formula	space group	case	theory	remark	result	expt.
Pb2NCl	P-4m2, tetragonal	-	r²SCAN	-	density of states N(E) averaged over approximately EF ± 0.2 eV 0.417 states/eV per atom; average vF 3.658 10⁵ m/s	-
Cu	-	-	MS2	-	density of states N(E) averaged over approximately EF ± 0.2 eV 0.291 states/eV per atom; average vF 11.08 10⁵ m/s; G_Hill 71.02 GPa; Hill-averaged Young's modulus 189.9 GPa; stiffness matrix element C11 238.8 GPa; stiffness matrix element C12 172.6 GPa	shear modulus 48.3 GPa (fcc), Young's modulus 117 GPa (fcc), C11 168.3 GPa (single crystal, 298 K), C12 123 GPa (fcc, single crystal, 298 K)
ordered MoS0.5SeTe0.5	P3m1, trigonal	+1.5% biaxial strain in the (0001) plane	GW (G₀W₀@PBE)	doubtful	computed minimum direct band gap 2.694 eV	-
Mn3RuSn4	R3, rhombohedral	at 4 GPa	PBE	-	net magnetization 0.94 μB/atom	-